First-principles data

amorphous-phase InGaZnO4, O atom (bonded to 1 In and 2 Zn; 3.13 Å from the defect) at an O vacancy (charge +2; the missing O was bonded to 3 In and 1 Ga; nearest metals In at 2.2 Å, Ga at 2.2 Å, In at 2.4 Å, In at 2.9 Å and Zn at 3.5 Å) | r²SCAN (remark: such values missed their lab check; a learned potential made the glass) | ¹⁷O quadrupole coupling constant (C_Q) -3.20 MHz | EFG asymmetry parameter η 0.18